| crystal | system | theory | remark | result |
|---|---|---|---|---|
| clean (100)-oriented TiN surface | reaction RuCpEt(CO)2 → Ru(C5H5)Et(CO)* + CO* (RuCpEt(CO)2 = dicarbonyl(cyclopentadienyl)(ethyl)ruthenium) at a full inhibitor layer of aniline (bound by aniline → C6H6N* + ½ H2; 4.5 per nm²), 1.78 nm² supercell | rev-vdW-DF2//r2SCAN+rVV10 | not checked against measurements; from a constrained structure, not a true saddle | ΔE‡ relative to the separated reactants 3.59 eV; Ea from the adsorbed state 4.00 eV; ΔETS = ETS(with inhibitor) − ETS(without inhibitor), best site on each surface 3.78 eV |
| amorphous HfO2 surface bearing 6.7 OH groups per nm² | reaction O-H* + HfCp(OMe)3 → O-Hf(C5H5)(OMe)2* + MeOH (HfCp(OMe)3 = (cyclopentadienyl)trimethoxohafnium) at a full inhibitor layer of butanethiol (bound by BuSH + OH* → C4H9S* + H2O; 3.3 per nm²), less one molecule per cell,, 1.19 nm² supercell | r2SCAN+rVV10 | not checked against measurements; one patch of a glass that a learned potential made | ΔE‡ relative to the separated reactants -0.89 eV; Ea from the adsorbed state 0.67 eV; ΔETS = ETS(with inhibitor) − ETS(without inhibitor), best site on each surface 1.11 eV; reaction energy from the separated reactants to the adsorbed products -1.19 eV; energy of the separated products relative to the separated reactants -0.61 eV |
| bare ruthenium(0001) | reaction Ru(acac)3 → Ru(acac)2* + acac* (Ru(acac)3 = tris(acetylacetonato)ruthenium) at a full inhibitor layer of bis(dimethylamino)dimethylsilane (bound by SiMe2(NMe2)2 → SiC6H17N2* + ½ H2; 1.9 per nm²), 1.57 nm² supercell | rev-vdW-DF2//r2SCAN+rVV10 | not checked against measurements; a structure isn't fully relaxed; a surface atom is drawn up, over an unknown barrier; from a constrained structure, not a true saddle | ΔE‡ relative to the separated reactants 4.86 eV; Ea from the adsorbed state 5.80 eV; ΔETS = ETS(with inhibitor) − ETS(without inhibitor), best site on each surface 7.98 eV |
| amorphous SiO2 surface bearing 4.1 OH groups per nm² | reaction [C6H5O]* + MoO2Cl2 → Cl* + [C6H5O]MoO2Cl at a full inhibitor layer of phenol (bound by phenol + OH* → C6H5O* + H2O; 4.1 per nm²), 1.45 nm² supercell | rev-vdW-DF2//r2SCAN+rVV10 | not checked against measurements; one patch of a glass that a learned potential made; the slab has a lower form | ΔE‡ relative to the separated reactants 1.74 eV; Ea from the adsorbed state 2.13 eV; reaction energy from the separated reactants to the adsorbed products 0.52 eV; energy of the separated products relative to the separated reactants 1.13 eV |
| 0.50 ML O/W(110) in the (2×1) phase (3-fold hollow sites) | reaction Hf(NMe2)4 → C8H23HfN4* + H* (by C-H scission, on the surface's metal atoms; Hf(NMe2)4 = tetrakis(dimethylamido)hafnium) at a full inhibitor layer of aniline (bound by aniline → C6H6N* + ½ H2; 3.5 per nm²), 1.70 nm² supercell | rev-vdW-DF2//r2SCAN+rVV10 | not checked against measurements | ΔE‡ relative to the separated reactants 1.24 eV; Ea from the adsorbed state 1.77 eV; ΔETS = ETS(with inhibitor) − ETS(without inhibitor), best site on each surface 3.14 eV |
| amorphous Al2O3 with 7.2 OH per nm² | reaction O-H* + MoCl5 → O-MoCl4* + HCl at a full inhibitor layer of FC6H4NH2 (bound by FC6H4NH2 + OH* → C6H5NF* + H2O; 3.6 per nm²), 1.11 nm² cell | rev-vdW-DF2//r2SCAN+rVV10 | not checked against measurements; from a constrained structure, not a true saddle; one patch of a glass that a learned potential made; the slab has a lower form | ΔE‡ relative to the separated reactants 0.93 eV; ΔETS = ETS(with inhibitor) − ETS(without inhibitor), best site on each surface 1.94 eV |
| bare Cu(111) | reaction Si(NCO)4 → Si(NCO)3* + NCO* at a full inhibitor layer of butanethiol (bound by BuSH → C4H9S* + ½ H2; 6.1 per nm²), 1.48 nm² cell | r2SCAN+rVV10 | not checked against measurements; from a constrained structure, not a true saddle; includes a rearrangement of the surface; the inhibitors move aside, over an unknown barrier | ΔE‡ relative to the separated reactants 5.39 eV; Ea from the adsorbed state 5.80 eV; ΔETS = ETS(with inhibitor) − ETS(without inhibitor), best site on each surface 5.11 eV |
| Si(110) slab with one H adsorbed on each Si atom of the top layer | reaction Si-H* + MoOCl4 → Si-(MoOCl4·H)*, 1.25 nm² supercell | optB88-vdW//r2SCAN+rVV10 | r2SCAN+rVV10 missed its lab check on barriers; the path was followed in a higher electronic state | ΔE‡ relative to the separated reactants 0.39 eV |
| bare cobalt(0001) | reaction RuCp2 → C10H9Ru* + H* (by C-H scission; RuCp2 = bis(cyclopentadienyl)ruthenium), 0.84 nm² supercell | rev-vdW-DF2//r2SCAN+rVV10 | r2SCAN+rVV10 missed its lab check on barriers; a higher saddle may lie on the way | ΔE‡ relative to the separated reactants -0.59 eV |
| amorphous InGaZnO4 surface bearing 6.9 OH groups per nm² | reaction Ru(tmm)(CO)3 → Ru(tmm)(CO)2* + CO (Ru(tmm)(CO)3 = tricarbonyl(trimethylenemethane)ruthenium) at a full inhibitor layer of aniline (bound by aniline + OH* → C6H6N* + H2O; 4.3 per nm²), less one molecule per cell,, 1.16 nm² supercell | r2SCAN+rVV10 | not checked against measurements; a higher saddle may lie on the way; one patch of a glass that a learned potential made; the slab has a lower form | ΔE‡ relative to the separated reactants 2.38 eV; Ea from the adsorbed state 3.07 eV; ΔETS = ETS(with inhibitor) − ETS(without inhibitor), best site on each surface 1.71 eV |
| clean CoSi2(111) surface with Si-Co-Si trilayer termination | reaction Hf(NMe2)4 → C8H23HfN4* + H* (by C-H scission; Hf(NMe2)4 = tetrakis(dimethylamido)hafnium) at a full inhibitor layer of butanethiol (bound by BuSH → C4H9S* + H*; 3.6 per nm²), less one molecule per cell,, 1.10 nm² supercell | r2SCAN+rVV10 | not checked against measurements | ΔE‡ relative to the separated reactants 0.10 eV; Ea from the adsorbed state 1.18 eV; ΔETS = ETS(with inhibitor) − ETS(without inhibitor), best site on each surface 2.71 eV |
| Mo(110), with half a layer of O in threefold hollows (2×1) | reaction [C6H5N]H* + Hf(NMe2)4 → [C6H5N]Hf(NMe2)3* + HNMe2 (Hf(NMe2)4 = tetrakis(dimethylamido)hafnium) at a full inhibitor layer of aniline (bound by aniline → C6H6N* + ½ H2; 3.9 per nm²), less one molecule per cell,, 1.82 nm² cell | r2SCAN+rVV10 | not checked against measurements; from a constrained structure, not a true saddle | ΔE‡ relative to the separated reactants 0.58 eV; Ea from the adsorbed state 1.51 eV |
| amorphous MoO3 with 4.1 OH per nm² (a model of molybdenum's native oxide) | reaction Ru(EtCp)2 → C14H17Ru* + H* (by C-H scission; Ru(EtCp)2 = bis(ethylcyclopentadienyl)ruthenium) at a full inhibitor layer of butanethiol (bound by BuSH + OH* → C4H9S* + H2O; 4.1 per nm²), 1.46 nm² cell | optB88-vdW//r2SCAN+rVV10 | not checked against measurements; a higher saddle may lie on the way; a surface atom is drawn up, over an unknown barrier; from a constrained structure, not a true saddle; its electronic state is in doubt; one patch of a glass that a learned potential made | ΔE‡ relative to the separated reactants 1.34 eV; Ea from the adsorbed state 2.55 eV; ΔETS = ETS(with inhibitor) − ETS(without inhibitor), best site on each surface 1.47 eV |
| native oxide of Co metal (wurtzite CoO(0001) model, 5.7 bridging OH groups per nm²) | reaction O-H* + MoO2Cl2 → O-MoO2Cl* + HCl at a full inhibitor layer of butanethiol (bound by BuSH + OH* → C4H9S* + H2O; 5.7 per nm²), less one molecule per cell,, 1.40 nm² supercell | r2SCAN+rVV10 | not checked against measurements; from a constrained structure, not a true saddle; its electronic state is in doubt; the top may be a constrained point on the way into the layer | ΔE‡ relative to the separated reactants -0.38 eV; ΔETS = ETS(with inhibitor) − ETS(without inhibitor), best site on each surface 1.26 eV |
| dimerized (100) face of Si0.5Ge0.5 (2×1 reconstruction, every dimer atom singly H-terminated) | reaction Si-H* + Hf(NEtMe)4 → Si-Hf(NEtMe)3* + HNEtMe (Hf(NEtMe)4 = tetrakis(ethylmethylamido)hafnium), 1.22 nm² supercell | ωB97M-V//r2SCAN+rVV10 | r2SCAN+rVV10 missed its lab check on barriers; one random arrangement of the alloy | ΔE‡ relative to the separated reactants -0.16 eV |
| bare platinum(111) | reaction Ru(EtCp)(NC4H4) → Ru(NC4H4)* + EtCp* (Ru(EtCp)(NC4H4) = (ethylcyclopentadienyl)(pyrrolyl)ruthenium), 1.07 nm² supercell | r2SCAN+rVV10 | this method missed its lab check on barriers; crowded by its periodic images; its electronic state is in doubt | ΔE‡ relative to the separated reactants -1.40 eV; largest barrier from a minimum on the path itself 1.04 eV |
| clean distorted cubic-phase TaN(100) | reaction Ru(EtCp)(NC4H4) → Ru(NC4H4)* + EtCp* (Ru(EtCp)(NC4H4) = (ethylcyclopentadienyl)(pyrrolyl)ruthenium), 1.54 nm² supercell | r2SCAN+rVV10 | this method missed its lab check on barriers; a higher saddle may lie on the way; a structure isn't fully relaxed; crowded by its periodic images; its electronic state is in doubt; the ideal slab's distortion is peculiar to this cell | ΔE‡ relative to the separated reactants -1.92 eV |
| amorphous Si3N4 with 4.3 NH2 and 4.3 NH per nm² | reaction N-H* + APTES → N-Si(OEt)2(C3H8N)* + EtOH (APTES = (3-aminopropyl)triethoxysilane), 1.16 nm² cell | ωB97M-V//r2SCAN+rVV10 | r2SCAN+rVV10 missed its lab check on barriers; a higher saddle may lie on the way; an unconfirmed saddle; its edge-sharing tetrahedra may be unusually reactive; one patch of a glass that a learned potential made; the slab has a lower form | ΔE‡ relative to the separated reactants 0.21 eV |
| disordered RuO2 layer on Ru(0001), with 3.8 OH per nm² (a model of ruthenium's native oxide) | reaction Ru(EtCp)2 → C14H17Ru* + H* (by C-H scission; Ru(EtCp)2 = bis(ethylcyclopentadienyl)ruthenium) at a full inhibitor layer of acetylacetone (enol) (bound by Hacac + OH* → C5H7O2* + H2O; 2.5 per nm²), less one molecule per cell,, 1.57 nm² supercell | optB88-vdW//r2SCAN+rVV10 | not checked against measurements; its electronic state is in doubt; one patch of a glass that a learned potential made | ΔE‡ relative to the separated reactants 0.71 eV; Ea from the adsorbed state 2.25 eV; ΔETS = ETS(with inhibitor) − ETS(without inhibitor), best site on each surface 1.23 eV; reaction energy from the separated reactants to the adsorbed products -0.53 eV |
| hydroxylated rutile SnO2 (110) slab with 4.7 terminal OH/nm² and 4.7 bridging OH/nm² | reaction O-[C3H9Si]* + MoO2Cl2 → O-MoOCl2(O[C3H9Si])* at a full inhibitor layer of (dimethylamino)trimethylsilane (bound by SiMe3(NMe2) + H* → SiC3H9* + C2H7N; 2.3 per nm²), less one molecule per cell,, 1.29 nm² supercell | r2SCAN+rVV10 | not checked against measurements; a structure isn't fully relaxed; from a constrained structure, not a true saddle; sensitive to the slab's thickness | ΔE‡ relative to the separated reactants 0.84 eV; Ea from the adsorbed state 1.84 eV |